Calculated properties

Rh-Al compound RhAl in Pm-3m, #221, V_Rh–B complex, B coordinated by 8 Al and 6 Rh; r2SCAN meta-GGA; shortest B-Al distance: 2.48 Å; shortest B-Rh distance: 3.03 Å; distance of B from the nearest ideal Rh site (a vacated one): 0.00 Å
BaTiO3 perovskite, epitaxial (001) film, in-plane biaxial strain of -1%, monoclinic Cm, pseudocubic a ≤ b; DFT (PBEsol) (remark: not checked against measurements; functionals give different space groups); mean polar displacement of Ti along a: 0.057 Å; mean polar displacement of Ti along b: 0.057 Å; mean polar displacement of Ti along c: 0.153 Å
B2* dissociation into 2 B* on the Al/Ni-terminated NiAl(110) surface; RPBE//rev-vdW-DF2 (remark: the surface itself rearranges; the saddle has no imaginary mode on a rigid slab); activation barrier from the adsorbed reactant: 0.92 eV
methylated amorphous SiO2 (a model of SiOCH), with 2.8 Si-CH3 and 1.4 OH per nm², full inhibitor layer of pivalic acid (bound by tBuCOOH + OH* → C5H9O2* + H2O), 1.45 nm² cell, 0.7 molecules per nm²; r²SCAN+rVV10 (remark: another form might fill its gaps; one patch of a glass that a learned potential made; the slab may have a lower form; this layer may not form); mean length of the O-Si bonds to the surface: 1.66 Å; mean Bader charge of a molecule's largest adsorbed fragment: -0.84 e; change in the cell's dipole moment from the uninhibited surface (positive if its positive end points outward): 0.30 e Å
In-Ga-Zn oxide (amorphous, 2:3:1 metal atomic ratio), Ga atom (neighbours O at 1.80, 1.86, 1.89, 1.90 and 2.17 Å; nearest metal Zn at 2.84 Å; 2.58 Å from the defect) at interstitial H (charge 0; as H on metal; nearest metals Zn at 1.8 Å, Ga at 2.6 Å, Ga at 2.7 Å, Ga at 2.9 Å and Zn at 3.1 Å); LAK on r²SCAN geometries (remark: a learned potential made the glass; this form is never the stable one in HSE06); net s spin on the atom (in its PAW sphere): -0.002 electrons; net p spin on the atom (in its PAW sphere): -0.003 electrons; net d spin on the atom (in its PAW sphere): -0.001 electrons
splitting of a free IrO2 molecule into neutral IrO and O fragments; r²SCAN-D4//ωB97X-D3(BJ) (remark: not checked against measurements; includes a large, rough spin-orbit shift; a ground state's spin is unsure); bond dissociation energy at 0 K: 5.78 eV
aluminum nitride AlN in P63mc, #186, (0001) intrinsic stacking fault with ...ABABCBCB... stacking, hole concentration 10×10²⁰ cm⁻³; PBEsol on r²SCAN geometries (remark: not checked against measurements); fault energy: 97.7 mJ/m²
SiF3I* ⟶ SiF3* + I* at the Si-terminated (011) facet of RhSi (MnP structure type, lattice constants b < a < c); harmonic transition-state theory on RPBE//rev-vdW-DF2 (remark: the reactant is unbound in this method, so this means little); log10 of the forward rate constant in s⁻¹ (200 °C): 3.9; log10 of the forward rate constant in s⁻¹ (300 °C): 5.4; log10 of the forward rate constant in s⁻¹ (400 °C): 6.4
SiH4 adsorbed on fluorinated bixbyite Y2O3(111), with 9.3 F per nm², coverage 0.52 per nm², intact; r²SCAN+rVV10 (remark: one of several forms of this termination); deformation energy of the surface: 0.24 eV; deformation energy of the adsorbate: 0.79 eV; interaction energy of the deformed adsorbate and surface: -1.42 eV; nonlocal dispersion term of the adsorption energy: -0.20 eV; zero-point energy change on adsorption: 0.07 eV; highest harmonic wavenumber of the adsorbate: 2090 cm-1
polar orthorhombic (Pca21) ZrO2 with Mg on 3.12% of the cation sites and compensating vacancies on 1.56% of the O sites, (111) film at -2% biaxial strain, one quasi-random Zr31MgO63 cell, uniform polarization reversal through the tetragonal structure; DFT-LDA (remark: not checked against measurements); energy of the reversed state relative to the start, with the dopants left in place: 9.4 meV per formula unit; spontaneous polarization (half the charge switched along c): 54.2 μC/cm²
clean Si0.5Ge0.5(001)-2×1, band of the Si-Ge stretch of GeH3 bonded to Si (mixed with the motion of the slab's own bonds; one mode per cell) at the reacting site after the step GeH4(g) → GeH3* + H* (at the two atoms of one dimer (bare Si and bare Si)), slab model with a cell area of 2.5 nm²; r²SCAN+rVV10 (remark: not checked against measurements; this method's intensities are noisy on Si and Ge, and weak ones by twofold or more; the product may have lower forms); infrared intensity (per cell, field normal to the surface): 0.1 km/mol
amorphous Ga-Zn oxide (Ga:Zn = 1:1), Ga atom (neighbours O at 1.79, 1.83 and 1.86 Å; nearest metal Zn at 2.78 Å; 1.91 Å from the defect) with the most spin in its sphere at an O vacancy (charge +1; the missing O was bonded to 1 Ga and 2 Zn; nearest metals Zn at 1.7 Å, Ga at 1.9 Å, Zn at 2.1 Å, Ga at 3.1 Å and Ga at 3.4 Å); LAK on r²SCAN geometries (remark: a learned potential made the glass; this form is never the stable one in HSE06); net s spin on the atom (in its PAW sphere): 0.058 electrons; net p spin on the atom (in its PAW sphere): 0.092 electrons; net d spin on the atom (in its PAW sphere): 0.012 electrons
3C-SiC in F-43m, #216, substitutional Cd impurity at the Si site; r2SCAN meta-GGA (remark: this charge state isn't settled); Bader charge of the Cd atom (defect charge +1): 0.81 e
TiCp(NMe2)3 adsorbed on bare C54-TiSi2(001), undissociated, 0.64 molecules/nm²; r²SCAN+rVV10 (remark: the thin slab distorts; the surface is metastable, as it has a lower form); shortest bond from adsorbate C to surface Ti: 2.76 Å; shortest bond from adsorbate H to surface Ti: 2.19 Å; largest change in Ti-C bond length on adsorption: 0.026 Å; largest change in C-H bond length on adsorption: 0.021 Å; largest change in C-N bond length on adsorption: -0.014 Å
lone Al adatom on Ti-terminated TiN(111) with nothing else adsorbed; transition-state theory on r²SCAN+rVV10 with rev-vdW-DF2's prefactor (remark: this method missed its lab check on barriers; the program warned about an electronic state; the slab's magnetism may be an artefact); rate per path of hopping in the easiest direction (25 °C): 2e+10 s⁻¹; rate per path of hopping in the easiest direction (100 °C): 5.8e+10 s⁻¹; rate per path of hopping in the easiest direction (250 °C): 2e+11 s⁻¹
Ti-alloyed polar Pca2₁ Hf0.5Zr0.5O2 with Ti on 6.25% of cation sites, (111) layer under equibiaxial strain of -2%, one Hf15Zr15Ti2O64 special quasi-random cell, domain-wall-free switching through Pbcm with oxygen displaced across the cation layers; r²SCAN+rVV10 (remark: not checked against measurements); switching barrier: 117.2 meV per formula unit; energy of the reversed state relative to the start, with the dopants left in place: -2.3 meV per formula unit; spontaneous polarization (half the charge switched along c): 65.6 μC/cm²; spontaneous polarization (normal to the film): 39.1 μC/cm²